Calculated properties

- zinc blende GaP in F4̄3m, Ru atom occupying a Ga lattice site (Ru_Ga): DFT (r2SCAN) shortest Ru–P bond length, q = -2 2.25 angstrom, ruthenium displacement from the lattice site in the -2 charge state 0.18 angstrom
- c-BP, Ru atom occupying a B lattice site (Ru_B): DD-RSH-CAM shortest Ru–P bond length, q = +1 2.16 angstrom, ruthenium displacement from the lattice site in the +1 charge state 0.08 angstrom, shortest Ru–P bond length, q = 0 2.16 angstrom, ruthenium displacement from the lattice site in the 0 charge state 0.12 angstrom, shortest Ru–P bond length, q = -1 2.12 angstrom, ruthenium displacement from the lattice site in the -1 charge state 0.33 angstrom
- zinc-blende AlP in F-43m, Ru on Al's site: DD-RSH-CAM shortest Ru–P bond length, q = +1 2.27 angstrom, ruthenium displacement from the lattice site in the +1 charge state 0.05 angstrom, shortest Ru–P bond length, q = 0 2.29 angstrom, ruthenium displacement from the lattice site in the 0 charge state 0.07 angstrom, shortest Ru–P bond length, q = -1 2.30 angstrom, ruthenium displacement from the lattice site in the -1 charge state 0.02 angstrom